Computed values

| Compound | System | Functional | Remark | Activation energy E_a with respect to the adsorbed reactant state [eV] |
|---|---|---|---|---|
| α-quartz SiO2(10-10) with 7.6 vicinal silanols per nm² | etch step (*O)2SiF2 + HF(g) + NH3(g) → (*O)SiF3 + *OH + NH3(g) (HF breaking the Si-O back bond, with NH3 as the proton's relay; once the site has reacted with 1 HF), 1.31 nm² cell | RPBE//r2SCAN+rVV10 | r2SCAN+rVV10 missed its lab check on barriers; a lower path may exist; a proton is already shared or passed in the adsorbed state | 1.14 |